First-principles data

Q: What does r²SCAN give for AcCoH6 (R-3m)?
A: The density-of-states mass of conduction electrons is 2.1 m_0, the effective density of states in the conduction band at 300 K is 7.4e+19 cm⁻³, the E_CB2 − E_CB1 is 3.02 eV, the hole eff. mass is 12 m_0, the hole DOS effective mass is 33 m_0 and the VB effective density of states at 300 K is 4.7e+21 cm⁻³.

Task: estimate the r²SCAN+U result for RaMn(AsO4)2 (C2/m).
Answer: density-of-states mass of conduction electrons 16 m_0, effective density of states in the conduction band at 300 K 1.6e+21 cm⁻³, separation between the lowest conduction band and the next one of the same spin 0.02 eV, hole eff. mass 6.4 m_0, hole DOS effective mass 10 m_0 and VB effective density of states at 300 K 8.2e+20 cm⁻³

Q: What does r²SCAN+rVV10 give for RbYTiS4 (P2_1/m)?
A: The density-of-states mass of conduction electrons is 4.2 m_0, the effective density of states in the conduction band at 300 K is 2.2e+20 cm⁻³, the E_CB2 − E_CB1 is 0.05 eV, the hole eff. mass is 1.4 m_0, the hole DOS effective mass is 3.1 m_0 and the VB effective density of states at 300 K is 1.4e+20 cm⁻³.

Task: estimate the r²SCAN result for Na2Li2ZrO4 (C2/m).
Answer: density-of-states mass of conduction electrons 0.67 m_0, effective density of states in the conduction band at 300 K 1.4e+19 cm⁻³, E_CB2 − E_CB1 0.41 eV, hole eff. mass 2.5 m_0, hole DOS effective mass 4.9 m_0 and VB effective density of states at 300 K 2.7e+20 cm⁻³